DFT results

We ran PBE on the (11-20) surface of Zr4CN3 (R-3m) (8.2 Å film) and found that its mean distance to the closest neighbouring atom is 2.198 angstrom, its film thickness (nucleus to nucleus) is 6.545 angstrom and its shortest nearest-neighbor distance is 2.140 angstrom. We ran PBEsol on the (001) surface plane of fcc metallic lithium (17.2 Å thick film) and found that its mean distance to the closest neighbouring atom is 3.039 angstrom, its film thickness (nucleus to nucleus) is 15.12 angstrom and its shortest nearest-neighbor distance is 3.028 angstrom.